Simulation summary

triclinic BaMg11Zn (P-1, No. 2), point defect V_Mg× (next to 2 Ba, 9 Mg and 1 Zn), 26-atom supercell, referenced to the pure elements by DFT (PBEsol) -> formation enthalpy 0.93 eV
monoclinic AlBrI2 (Cm, No. 8), point defect Al_i×, 36-atom supercell, referenced to the pure elements by optPBE-vdW (remark: doubtful: it includes the strain energy of another functional's geometry) -> formation enthalpy 2.33 eV
SiS, neutral S-on-Si antisite in a sheet, 48-atom cell, Si-rich by MACE-MPA-0 (machine-learned potential) -> formation enthalpy 2.94 eV
monoclinic In4Ga2P5As (Pm, No. 6), point defect V_In× (site 1 of 4), 24-atom supercell, referenced to the pure elements by DFT (r2SCAN) -> formation enthalpy 4.08 eV
Fe2Co3Ge (P-3m1), neutral Co vacancy (next to 5 Fe and 3 Ge), 36-atom cell, from the pure elements by SevenNet-l3i5 (machine-learned potential) -> formation enthalpy 1.28 eV
tetragonal Co8Ge (I4/mmm, No. 139), point defect C_i×, 27-atom supercell, Ge-rich conditions by r²SCAN+rVV10 -> formation enthalpy 1.27 eV
orthorhombic ZrPdSi (Pnma, No. 62), point defect V_Zr×, 24-atom supercell, referenced to the pure elements by hybrid DFT (HSE06) (remark: doubtful: it includes the strain energy of another functional's geometry) -> formation enthalpy 4.82 eV
rhombohedral Ga2Al2NP3 (R3m, No. 160), point defect Al_P× (next to 3 Al and 1 Ga), 32-atom supercell, referenced to the pure elements by SevenNet-l3i5 (machine-learned potential) -> formation enthalpy 3.19 eV
tetragonal Pb3Sn2SSe4 (I4/mmm, No. 139), point defect Se_Pb× (next to 6 Se), 30-atom supercell, referenced to the pure elements by SevenNet-0 (machine-learned potential) -> formation enthalpy 1.78 eV
InAl8 (I4/mmm), neutral In-on-Al antisite (next to 11 Al and 1 In), 27-atom cell, Al-rich by DFT (r2SCAN) -> formation enthalpy 0.00 eV
Ta2Mo (I4/mmm), neutral H interstitial, 27-atom cell, Ta-rich by hybrid DFT (HSE06) (remark: doubtful: it includes the strain energy of another functional's geometry) -> formation enthalpy -0.56 eV
monoclinic Y5ZrSb6 (C2/m, No. 12), point defect Y_i×, 36-atom supercell, referenced to the pure elements by AM05 (remark: doubtful: it includes the strain energy of another functional's geometry) -> formation enthalpy 2.33 eV
Li3SbNi2O6 (C2/m), neutral Li-on-Ni antisite, 36-atom cell, from the pure elements by r²SCAN+rVV10 (remark: doubtful: it includes the strain energy of another functional's geometry) -> formation enthalpy -1.11 eV
cubic CoPtSi (F-43m, No. 216), point defect V_Co×, 24-atom supercell, referenced to the pure elements by LAK (remark: doubtful: it includes the strain energy of another functional's geometry) -> formation enthalpy 0.51 eV
orthorhombic InGaSSe (Pmn21, No. 31), point defect Ga_In×, 32-atom supercell, referenced to the pure elements by SOGGA11 (remark: doubtful: it includes the strain energy of another functional's geometry) -> formation enthalpy 0.16 eV
cubic TaW2Mo (Fm-3m, No. 225), point defect V_Mo×, 32-atom supercell, referenced to the pure elements by DFT (PBEsol) -> formation enthalpy 5.11 eV
Sc2IrPtIn4 (Amm2), neutral Sc vacancy (next to 2 Pt), 24-atom cell, from the pure elements by SCAN+rVV10 (remark: doubtful: it includes the strain energy of another functional's geometry) -> formation enthalpy 2.81 eV
tetragonal TiNbMo2Al12 (I4/mmm, No. 139), point defect V_Al× (next to 8 Al and 4 Mo), 32-atom supercell, referenced to the pure elements by DFT-LDA (remark: doubtful: it includes the strain energy of another functional's geometry) -> formation enthalpy 1.30 eV
cubic Fr2PdBr6 (Fm-3m, No. 225), point defect V_Br×, 36-atom supercell, referenced to the pure elements by DFT (PBEsol) -> formation enthalpy 0.98 eV
orthorhombic SrScCuSeTe2 (Cmcm, No. 63), point defect Cu_Se×, 36-atom supercell, referenced to the pure elements by hybrid DFT (HSE06) (remark: doubtful: it includes the strain energy of another functional's geometry) -> formation enthalpy 4.45 eV
γ-TiAl (P4/mmm, No. 123), point defect Ti_Al×, 32-atom supercell, Al-rich conditions by DFT (r2SCAN) -> formation enthalpy 2.12 eV
orthorhombic Ti2TaNbC4 (Pmmm, No. 47), point defect V_Nb×, 32-atom supercell, referenced to the pure elements by DFT (r2SCAN) -> formation enthalpy 6.47 eV
TiRuGe (Pnma), neutral Ge-on-Ti antisite, 24-atom cell, from the pure elements by DFT (PBEsol) -> formation enthalpy 2.35 eV
AgCuIn4 (Fmmm), neutral Ag interstitial, 24-atom cell, from the pure elements by GAM (remark: doubtful: it includes the strain energy of another functional's geometry) -> formation enthalpy 1.17 eV
Heusler NbCo2Al, point defect V_Al×, 32-atom supercell, referenced to the pure elements by hybrid DFT (HSE06) (remark: doubtful: it includes the strain energy of another functional's geometry) -> formation enthalpy 5.29 eV
triclinic HgZn2SeTe2 (P1, No. 1), point defect V_Se× (site 1 of 2), 24-atom supercell, referenced to the pure elements by DFT-LDA -> formation enthalpy 2.18 eV
Mg2YSnN (P4/mmm), neutral Sn-on-Mg antisite, 30-atom cell, from the pure elements by DFT (r2SCAN) -> formation enthalpy 2.47 eV
monoclinic CaMg8Cu4 (C2/m, No. 12), point defect V_Cu×, 26-atom supercell, referenced to the pure elements by DFT (r2SCAN) -> formation enthalpy 1.15 eV
Ca2TiO4 (Fddd), neutral Ca interstitial, 28-atom cell, from the pure elements by SCAN+rVV10 (remark: doubtful: it includes the strain energy of another functional's geometry) -> formation enthalpy 2.90 eV
triclinic AgSnF6 (P-1, No. 2), point defect V_F× (site 3 of 3), 32-atom supercell, referenced to the pure elements by PET-MAD-S 1.6 (machine-learned potential) -> formation enthalpy 2.09 eV
orthorhombic CaMo2O4 (Cmcm, No. 63), point defect V_Mo×, 42-atom supercell, referenced to the pure elements by hybrid DFT (HSE06) (remark: doubtful: it includes the strain energy of another functional's geometry) -> formation enthalpy -1.43 eV
tetragonal Ga2SSe2 (I41md, No. 109), point defect S_Se×, 50-atom supercell, referenced to the pure elements by hybrid DFT (HSE06) (remark: doubtful: it includes the strain energy of another functional's geometry) -> formation enthalpy -0.13 eV